Ge3Si3N8 (space group P-6), neutral Si interstitial, 28-atom cell, from the pure elements by LAK (remark: doubtful: it includes the strain energy of another functional's geometry) -> E_form 4.0 eV
Y2SiSe (space group P4/mmm, #123), neutral vacant Y site (Va_Y) (next to 2 Se and 4 Si), 32-atom cell, chemical potentials of the pure elements by TM (remark: doubtful: it includes the strain energy of another functional's geometry) -> E_form 5.3 eV
Al3LaGe2 (space group P6_3/mmc, #194), neutral H interstitial defect (H_i), 48-atom cell, chemical potentials of the pure elements by r2SCAN -> E_form 0.0 eV
ordered Ga0.75Al0.25Se (space group P6_3mc, #186), neutral vacant Se site (Va_Se) (site 3 of 4), 48-atom cell, chemical potentials of the pure elements by LDA (remark: doubtful: it includes the strain energy of another functional's geometry) -> E_form 3.0 eV